Computed values

HSE06 hybrid DFT run on RbCuO2 in Cmcm, (110) surface, ending in Rb over 2 O, from the bulk band edges finished: ionization potential = 4.72 eV
HSE06 hybrid DFT run on Ba2SiSe4 in P21/m, (001) surface, ending in Ba over Se, from the bulk band edges finished: ionization potential = 4.67 eV
HSE06 hybrid DFT run on ordered Cu3Ta0.5Nb0.5S4 in P-4m2, (110) surface plane, top layer a half-occupied layer of Cu, then 4 S, from the bulk band edges finished: ionization potential = 5.27 eV
HSE06 hybrid DFT run on F4 K1 Pr1 in Pnma, (100) surface plane, top layer a half-occupied layer of F, then 2 F and F, from the bulk band edges (remark: 4f levels left out) finished: ionization potential = 9.48 eV
r2SCAN+U run on F11 O1 V4 in P1, (010) surface plane, top layer 2 F, then V2F2, from the bulk band edges finished: ionization potential = 7.28 eV
HSE06 hybrid DFT run on ordered Ga0.25Al0.75P in P-43m, (110) surface plane, top layer GaAlP2, then Al2P2, from the bulk band edges finished: ionization potential = 6.15 eV
HSE06 hybrid DFT run on Al1 Cl4 Li1 in P21/c, (001) surface plane, top layer 2 Cl, then Li, from the bulk band edges finished: ionization potential = 8.91 eV
HSE06 hybrid DFT run on Ag2 Cu1 O12 P4 in C2/c, (001) surface plane, top layer Ag (out of AgPO2), then O, O, P, O, PO2 (out of AgPO2), CuO2 and AgPO2, from the bulk band edges finished: ionization potential = 6.87 eV
r2SCAN meta-GGA run on SrAgAs in P63/mmc, (10-11) surface, ending in half a plane of Sr over Ag, from the bulk band edges finished: ionization potential = 2.40 eV
r2SCAN meta-GGA run on As1 Ru1 Ta1 in F-43m, (111) surface plane, top layer As, then Ru, from the bulk band edges finished: ionization potential = 5.34 eV
r2SCAN meta-GGA run on Ca3 Li1 O6 Os1 in R-3c, (11-20) surface plane, top layer Ca2O2, then Ca, from the bulk band edges finished: ionization potential = 3.17 eV
HSE06 hybrid DFT run on Cs3 O3 Sb1 in P213, (110) surface plane, top layer O, then CsO2, from the bulk band edges finished: ionization potential = 4.50 eV